Calculated properties

a mean-field microkinetic model on r²SCAN+rVV10//rev-vdW-DF2 (worse than guessing on published processes) predicts that Ir-on-Ir(100) thermal ALD (pulse sequence: Ir(acac)3, O2, H2) (doses: 10 Pa for 2 s then 100 Pa for 10 s then 100 Pa for 10 s, with 5 s purges, acac: acetylacetonate) (remark: this model missed its lab check; the model has no sink for the precursor's carbon, so any that stays limits growth; saturation is unsure, as dense layers rebuild the surface; self-limited growth) has a net growth per cycle of iridium at a deposition temperature of 200 °C of 0.80 atoms/nm², a net growth per cycle of iridium at a deposition temperature of 300 °C of 0.61 atoms/nm² and a net growth per cycle of iridium at a deposition temperature of 400 °C of 0.66 atoms/nm².